DFT results

Task: estimate the PET-MAD-S 1.6 (machine-learned potential) result for the (10-10) Nb2PtGa3 surface in P6_3/mmc (4.5 Å slab).
Answer: surface energy γ 1.77 J/m2

Task: estimate the LAK result for Cl_S in CrS2 in Pa-3 (x_Cl = 6.25%).
Answer: electronic density of states near the Fermi level (within about 0.4 eV) 0.135 states/eV per atom, degree of spin polarisation around E_F 51.83 %, total spin moment m_s of the cell 17.09 Bohr magnetons and maximum site-projected spin moment 2.909 Bohr magnetons

Task: estimate the GGA-PBEsol result for Ca substituting for Ba in Ba2SrS3 in P-3m1 (1 in 18).
Answer: substitutional energy 0.23 eV

Task: estimate the r²SCAN result for TiNbTa4Ni2Al16 in Fmm2.
Answer: density ρ 6.377 g/cm3, mean distance to the closest neighbouring atom 2.691 Å, unit-cell edge length a 7.853 Å, lattice parameter b 7.861 Å, lattice constant c 23.85 Å and average nearest-neighbor distance around Ti (CN = 12) 2.784 Å

Task: estimate the r²SCAN result for neutral V_Si in Ge3Si2C3 in Fmm2 (supercell of 64 atoms).
Answer: calculated widest gap in the density of states around E_F 0.267 eV and calculated E_LUMO − E_HOMO 0.267 eV

Task: estimate the PET-OMAD-S (machine-learned potential) result for Ti3V2C5 in C2/m.
Answer: heat of formation -0.79 eV/atom

Q: What does r²SCAN give for the (11-20) HfAuZn4 surface in P6/mmm (8.6 Å slab)?
A: The surface energy γ is 1.36 J/m2.

Q: What does LDA give for a 2D form of Mo2SeTe3 in P2/m (4 monolayers)?
A: The EA is 4.40 eV.

Q: What does HSE06 give for the (010) Ga2Al3AsSb4 surface in Cm (4.3 Å slab)?
A: The EA is 3.51 eV.

Task: estimate the r²SCAN result for neutral Ca_Cu in Ca4IrCu in C2/c (supercell of 24 atoms).
Answer: electronic density of states near the Fermi level (within about 0.4 eV) 0.610 states/eV per atom

Q: What does r2SCAN+D4 give for neutral V_Se in LiAgAl2Se4 in I-4 (32-atom host supercell, chemical potentials taken from the elemental phases)?
A: The E_form is 3.57 eV.

Task: estimate the LDA (VWN) result for H_O (site 1 of 4) in GeTi3O8 in P2/m (x_H = 12.5%).
Answer: calculated widest gap in the density of states around E_F 1.662 eV and calculated E_LUMO − E_HOMO 0.000 eV